Calculated properties

[GGA-PBE] SrBiO2Br (Cmcm, No. 63), (100) facet, 5.9 Å film: surface energy = 0.65 J/m2